HfMoGe (space group Pnma), (100) surface, 13.9 Å film by r²SCAN+SOC -> density of states within about 0.2 eV of the Fermi level 0.502 states/eV per atom
Ti2CoCu3Al2 (space group Pm) by GGA-PBEsol -> density of states within about 0.4 eV of the Fermi level 0.691 states/eV per atom
tetragonal Al₃PAs₂ (space group #119) by HSE -> computed widest gap near the Fermi level 2.126 eV, computed gap between filled and empty levels 2.126 eV
tetragonal Nb₂Ru₃Al (space group #123), (110) slab, 8.8 Å thin film by r²SCAN+D3(BJ)+SOC -> surface energy 2.6 J/m2
zinc-blende ZnTe, Nb_Zn defect, site fraction 1/16 by GGA-PBEsol -> substitution energy 3.0 eV
Ti2TaAl3 (space group Cmmm) by HSE -> density of states within about 0.2 eV of the Fermi level 0.483 states/eV per atom
monoclinic RbPO₃ (space group #14), (100) slab, 11.9 Å thin film by r²SCAN -> surface energy 0.3 J/m2
SrNiCu2 (space group R3m) by r²SCAN -> density of states within about 0.4 eV of the Fermi level 0.496 states/eV per atom
trigonal In₄P₂AsSb (space group #156), (112̄0) slab, 10.7 Å thin film by r²SCAN -> ionization energy 5.0 eV
trigonal In₅GaAsSb₅ (space group #156) by GGA-PBEsol -> computed gap between filled and empty levels 0.000 eV
trigonal Ru₂Rh (space group #164), (101̄1) slab, 9.2 Å thin film by HSE -> work function 4.8 eV
TiRhP (space group F-43m) by HSE -> computed band gap 1.7 eV
tetragonal Pd₄Te (space group #114) by GGA-PBEsol -> formation energy -0.2 eV/atom
tetragonal FeRh₂Al₃ (space group #123), neutral V_Fe defect, 24-atom supercell by r²SCAN -> mean outward shift of the defect site's first shell of neighbours 0.001 Å, largest shift of a host atom 0.014 Å
monoclinic NiAgCu₃ (space group #8) by r²SCAN -> lattice constant a 4.545 Å, lattice constant b 2.625 Å, lattice constant c 10.59 Å, density 9.482 g/cm³, mean distance to the nearest neighbour 2.516 Å, mean distance from Ag to its 12 nearest neighbours 2.675 Å
orthorhombic V₄MoCr₃ (space group #47), Mn_Cr defect (14-fold site), site fraction 1/12 by PET-OMat-S (machine-learned potential) -> substitution energy -0.5 eV
Zr₅In₃, (110) slab, ~8 Å thick ({101} of the parent tetragonal lattice), outermost In replaced by Sn by r²SCAN -> density of states within about 0.2 eV of the Fermi level 1.074 states/eV per atom
monoclinic Hf₂RuSi₂ (space group #12) by HSE -> density of states within about 0.4 eV of the Fermi level 0.325 states/eV per atom
hexagonal ZrNiGa (space group #189), Y_Zr defect, site fraction 1/9 by GGA-PBEsol -> density of states within about 0.4 eV of the Fermi level 0.488 states/eV per atom
tetragonal Ir₂CuO₆ (space group #136) by SevenNet-l3i5 (machine-learned potential) -> lowest optical phonon at the zone centre (negative if imaginary) 58.31 cm⁻¹
monoclinic ordered Ga₀.₅Al₀.₅As (space group #6), neutral V_Al defect (site 3 of 3), 48-atom simulation cell, with respect to the elemental phases by HSE (remark: doubtful: it includes the strain energy of another functional's geometry) -> formation energy 5.1 eV
hexagonal MgNi₆Ge₆ (space group #191), (101̄1) slab, 11.4 Å thin film by r²SCAN -> density of states within about 0.2 eV of the Fermi level 0.460 states/eV per atom
monoclinic ordered GaTe₀.₅S₀.₅ (space group #12), free-standing 2D crystal, 2-layer slab by rVV10 -> ionization energy 5.3 eV
cubic ZrNiCu₄ (space group #216) by BLYP -> density of states within about 0.4 eV of the Fermi level 0.472 states/eV per atom